First-principles data

Q: What does optB88-vdW give for the Ba-Pt-Cu compound Ba₂PtCu (R3m, rhombohedral) (biaxial ε∥ = -1.5%, (0001) plane)?
A: The DOS within ~0.2 eV of EF is 0.912 states/eV per atom, the mean Fermi velocity ⟨vF⟩ is 3.093 10⁵ m/s, the energy difference ΔE with respect to the unstrained lattice is 3.610 meV/atom and the mean in-plane normal stress in the tension-positive convention is -1.084 GPa.

Q: What does HSE06 give for GdVO₄ (gadolinium vanadium oxide) (I4₁/amd, tetragonal) (+1.5% equibiaxial strain in (100), other strain components zero)?
A: The theoretical Eg is 4.38 eV.

Q: What does SG4 give for GaAl₅PN₂Sb₃ (Cm, monoclinic)?
A: The volume per atom is 19.7 Å3/atom.

Task: estimate the r2SCAN+rVV10 result for TiMnIrCu (P42/mmc) (remark: doubtful).
Answer: DOS within ~0.2 eV of EF 0.413 states/eV per atom, spin polarization P close to the Fermi level -79.20 % and maximum local spin moment 3.519 μB

Q: What does G0W0+BSE give for nitronium nitrate (N₂O₅)?
A: The energy of the lowest optically active exciton is 4.594 eV and the 589 nm refractive index with excitonic contributions included is 1.566.

Task: estimate the PET-OMAD-S (machine-learned potential) result for Sc₂Zn₃Si (scandium zinc silicide) (Fmmm, orthorhombic).
Answer: volume per atom 16.3 Å3/atom

Task: estimate the r2SCAN+SOC result for tetragonal scheelite VBiO₄ (I4₁/a, tetragonal) (biaxial ε∥ = +0.8%, (001) plane).
Answer: theoretical Eg 2.29 eV

Task: estimate the optB88-vdW result for C₅H₈S₃ (C2/c, monoclinic).
Answer: me* 2.06 mₑ